With r2SCAN+U, we obtain for K<sub>2</sub>NiRh<sub>3</sub>F<sub>12</sub> [R-3m] a Ni local moment of 1.74 Bohr magnetons and a Rh local moment of -0.24 Bohr magnetons.
With r2SCAN+U+rVV10, we obtain for Fr<sub>2</sub>MoCl<sub>6</sub> [Fm-3m] a Mo local moment of 1.45 Bohr magnetons.
With r2SCAN, we obtain for Sc<sub>4</sub>ZrCo [P4/mmm] a Co local moment of 1.40 Bohr magnetons.
With r2SCAN+U, we obtain for BaYPuO<sub>6</sub> [P-31c] a Pu local moment of 1.25 Bohr magnetons and an O local moment of -0.08 Bohr magnetons.
Calculations on EuLuCuS<sub>3</sub> [Cmcm] with r2SCAN yield a Eu local moment of 6.84 Bohr magnetons.
Calculations on CeSeCl [P21/c] with r2SCAN+rVV10 yield a Ce local moment of 1.00 Bohr magnetons.
With r2SCAN+U, we obtain for AgScCr<sub>2</sub>O<sub>7</sub> [C2] an Ag local moment of -0.05 Bohr magnetons and a Cr local moment of 0.84 Bohr magnetons.
With r2SCAN, we obtain for Ni<sub>7</sub>Rh<sub>2</sub>Cu<sub>2</sub> [P-1] a Rh local moment of 0.73 Bohr magnetons and a Cu local moment of 0.07 Bohr magnetons.
Calculations on V<sub>2</sub>FeAl [I4/mmm] with r2SCAN yield a Fe local moment of 2.46 Bohr magnetons.
With r2SCAN+rVV10, we obtain for KNp<sub>2</sub>Br<sub>6</sub> [C2/m] a Np local moment of 4.00 Bohr magnetons.
Calculations on SrPa<sub>2</sub>Se<sub>5</sub> [I4/mcm] with r2SCAN+rVV10 yield a Pa local moment of 0.84 Bohr magnetons.
Calculations on Sr<sub>4</sub>N<sub>2</sub>F<sub>5</sub> [Immm] with r2SCAN yield a N local moment of 0.21 Bohr magnetons.
Calculations on TiMnAs [Pnma] with r2SCAN yield a Ti local moment of -0.62 Bohr magnetons and a Mn local moment of 2.83 Bohr magnetons.
With r2SCAN, we obtain for CaC2-type YbC<sub>2</sub> an Yb local moment of 0.28 Bohr magnetons.
With r2SCAN, we obtain for NbMnCoPt [Pmmm] a Nb local moment of -0.75 Bohr magnetons, a Mn local moment of 3.15 Bohr magnetons and a Co local moment of 0.93 Bohr magnetons.
Calculations on Li<sub>3</sub>PaPu<sub>3</sub>S<sub>8</sub> [R-3m] with r2SCAN yield a Pa local moment of 0.67 Bohr magnetons and a Pu local moment of 4.79 Bohr magnetons.
With r2SCAN, we obtain for Cu<sub>6</sub>MgOF<sub>11</sub> [P1] an O local moment of 0.37 Bohr magnetons.
Calculations on ThAm2O6 [P-3m1] with r2SCAN yield an Am local moment of 4.86 Bohr magnetons.
With r2SCAN+U, we obtain for K<sub>2</sub>CuPu<sub>3</sub>O<sub>12</sub> [P-1] a Cu local moment of 0.55 Bohr magnetons.
Calculations on Li2Mn(CO3)(PO4) [P21/m] with r2SCAN+U yield a Mn local moment of 3.34 Bohr magnetons.
With r2SCAN, we obtain for Eu<sub>6</sub>PoO<sub>12</sub> [R-3] a Eu local moment of 5.95 Bohr magnetons.
Calculations on KAgUSe<sub>3</sub> [Cmcm] with r2SCAN+rVV10 yield a U local moment of 2.00 Bohr magnetons.
Calculations on Ce2US5 [Pnma] with r2SCAN yield a Ce local moment of 0.99 Bohr magnetons and a U local moment of 1.87 Bohr magnetons.
Calculations on Cs2AcNpSe4 [P2/m] with r2SCAN+rVV10 yield a Np local moment of 3.76 Bohr magnetons.
With r2SCAN, we obtain for Mn<sub>2</sub>NiPd<sub>5</sub> [I4/mmm] a Mn local moment of 4.10 Bohr magnetons and a Ni local moment of 0.94 Bohr magnetons.
With r2SCAN+rVV10, we obtain for K2US3 [C2/m] a U local moment of 1.96 Bohr magnetons.
Calculations on K<sub>3</sub>NaU<sub>3</sub>S<sub>8</sub> [R-3m] with r2SCAN+rVV10 yield a U local moment of 1.91 Bohr magnetons.
With r2SCAN, we obtain for PdGeSbO<sub>6</sub> [C2/c] a Pd local moment of 0.63 Bohr magnetons.
With r2SCAN+U, we obtain for CaVSi<sub>2</sub>O<sub>7</sub> [C2] a V local moment of 0.81 Bohr magnetons.
Calculations on ordered Hf<sub>0.5</sub>Zr<sub>1.5</sub>N [P-3m1] with r2SCAN yield a Hf local moment of 0.04 Bohr magnetons and a Zr local moment of 0.06 Bohr magnetons.
With r2SCAN, we obtain for MnPd<sub>5</sub>Sb [P4/mmm] a Mn local moment of 4.25 Bohr magnetons.
With r2SCAN+rVV10, we obtain for Rb<sub>3</sub>PaPu<sub>2</sub>Se<sub>6</sub> [C2/m] a Pa local moment of 1.10 Bohr magnetons and a Pu local moment of 5.11 Bohr magnetons.